DFT results

| Compound | Case | Theory | Remark | Result |
|---|---|---|---|---|
| gas-phase reaction AsMe2(iBu) → AsMe2 + iBu | - | a collision-limit estimate on ωB97M(2)//PBE0-D3(BJ) | not checked against measurements | upper-limit estimate of log10(k_∞ / s⁻¹) at T = 200 °C -10.1; upper-limit estimate of log10(k_∞ / s⁻¹) at T = 300 °C -4.9; upper-limit estimate of log10(k_∞ / s⁻¹) at T = 400 °C -1.2 |
| gas-phase reaction AlH2(NH2) → AlH(NH2) + H | - | a collision-limit estimate on r²SCAN-D4//PBE0-D3(BJ) | not checked against measurements | upper-limit estimate of log10(k_∞ / s⁻¹) at T = 200 °C -20.8; upper-limit estimate of log10(k_∞ / s⁻¹) at T = 300 °C -14.2; upper-limit estimate of log10(k_∞ / s⁻¹) at T = 400 °C -9.6 |
| gas-phase reaction AlF3(NH2Me) → AlF3 + MeNH2 | - | a collision-limit estimate on ωB97M-V//PBE0-D3(BJ) | not checked against measurements | upper-limit estimate of log10(k_∞ / s⁻¹) at T = 200 °C -2.0; upper-limit estimate of log10(k_∞ / s⁻¹) at T = 300 °C 1.5; upper-limit estimate of log10(k_∞ / s⁻¹) at T = 400 °C 3.9 |
| gas-phase reaction YCl2Br → YCl2 + Br | - | a collision-limit estimate on ωB97M(2)//PBE0-D3(BJ) | not checked against measurements | upper-limit estimate of log10(k_∞ / s⁻¹) at T = 200 °C -32.7; upper-limit estimate of log10(k_∞ / s⁻¹) at T = 300 °C -24.1; upper-limit estimate of log10(k_∞ / s⁻¹) at T = 400 °C -18.1 |
| gas-phase reaction La(OAc)3 → La(OAc)2 + OAc | - | a collision-limit estimate on ωB97M(2)//PBE0-D3(BJ) | not checked against measurements; the functionals disagree widely | upper-limit estimate of log10(k_∞ / s⁻¹) at T = 200 °C -45.3; upper-limit estimate of log10(k_∞ / s⁻¹) at T = 300 °C -34.0; upper-limit estimate of log10(k_∞ / s⁻¹) at T = 400 °C -26.1 |
| gas-phase reaction PtCl3 → PtCl2 + Cl | - | a collision-limit estimate on ωB97M-V//PBE0-D3(BJ) | not checked against measurements; spin-orbit coupling is treated only roughly | upper-limit estimate of log10(k_∞ / s⁻¹) at T = 200 °C -4.4; upper-limit estimate of log10(k_∞ / s⁻¹) at T = 300 °C -1.0; upper-limit estimate of log10(k_∞ / s⁻¹) at T = 400 °C 1.4 |
| the gas-phase reaction NH2F → NHF + H | - | a collision-limit estimate on r²SCAN-D4//PBE0-D3(BJ) | not checked against measurements | upper-limit estimate of log10(k_∞ / s⁻¹) at T = 200 °C -22.7; upper-limit estimate of log10(k_∞ / s⁻¹) at T = 300 °C -15.8; upper-limit estimate of log10(k_∞ / s⁻¹) at T = 400 °C -10.9 |
| the gas-phase reaction CH2I2 → CHI2 + H | - | a collision-limit estimate on ωB97M(2)//PBE0-D3(BJ) | not checked against measurements | upper-limit estimate of log10(k_∞ / s⁻¹) at T = 200 °C -27.5; upper-limit estimate of log10(k_∞ / s⁻¹) at T = 300 °C -19.7; upper-limit estimate of log10(k_∞ / s⁻¹) at T = 400 °C -14.2 |
| gas-phase reaction TaF4Cl → TaF4 + Cl | - | a collision-limit estimate on r²SCAN-D4//PBE0-D3(BJ) | not checked against measurements | upper-limit estimate of log10(k_∞ / s⁻¹) at T = 200 °C -29.8; upper-limit estimate of log10(k_∞ / s⁻¹) at T = 300 °C -21.6; upper-limit estimate of log10(k_∞ / s⁻¹) at T = 400 °C -15.9 |
| the gas-phase reaction SiF3(acac) → SiF3 + acac | acac: acetylacetonato | a collision-limit estimate on CCSD(T)//PBE0-D3(BJ) | not checked against measurements | upper-limit estimate of log10(k_∞ / s⁻¹) at T = 200 °C -30.0; upper-limit estimate of log10(k_∞ / s⁻¹) at T = 300 °C -21.1; upper-limit estimate of log10(k_∞ / s⁻¹) at T = 400 °C -14.9 |
| gas-phase reaction AlMe3(NMe3) → AlMe3 + NMe3 | - | a collision-limit estimate on CCSD(T)//PBE0-D3(BJ) | not checked against measurements | upper-limit estimate of log10(k_∞ / s⁻¹) at T = 200 °C 5.7; upper-limit estimate of log10(k_∞ / s⁻¹) at T = 300 °C 7.9; upper-limit estimate of log10(k_∞ / s⁻¹) at T = 400 °C 9.4 |
| gas-phase reaction BF3(SMe2) → BF3 + Me2S | - | a collision-limit estimate on r²SCAN-D4//PBE0-D3(BJ) | not checked against measurements | upper-limit estimate of log10(k_∞ / s⁻¹) at T = 200 °C 12.2 |
| gas-phase reaction TiI(OMe)3 → Ti(OMe)3 + I | - | a collision-limit estimate on PBE0-D3(BJ) | not checked against measurements | upper-limit estimate of log10(k_∞ / s⁻¹) at T = 200 °C -11.6; upper-limit estimate of log10(k_∞ / s⁻¹) at T = 300 °C -6.4; upper-limit estimate of log10(k_∞ / s⁻¹) at T = 400 °C -2.7 |
| gas-phase reaction Ru(CO)4(N2) → Ru(CO)4 + N2 | - | a collision-limit estimate on CCSD(T)//PBE0-D3(BJ) | not checked against measurements; at the collision or kT/h limit | upper-limit estimate of log10(k_∞ / s⁻¹) at T = 200 °C 13.0 |
| gas-phase reaction Zr(NMe2)3(NEt2) → Zr(NMe2)3 + NEt2 | - | a collision-limit estimate on CCSD(T)//PBE0-D3(BJ) | not checked against measurements | upper-limit estimate of log10(k_∞ / s⁻¹) at T = 200 °C -21.5; upper-limit estimate of log10(k_∞ / s⁻¹) at T = 300 °C -14.3; upper-limit estimate of log10(k_∞ / s⁻¹) at T = 400 °C -9.2 |
| gas-phase reaction SiCl2(OH2) → SiCl2 + H2O | - | a collision-limit estimate on r²SCAN-D4//PBE0-D3(BJ) | not checked against measurements | upper-limit estimate of log10(k_∞ / s⁻¹) at T = 200 °C 11.3; upper-limit estimate of log10(k_∞ / s⁻¹) at T = 300 °C 12.2; upper-limit estimate of log10(k_∞ / s⁻¹) at T = 400 °C 12.8 |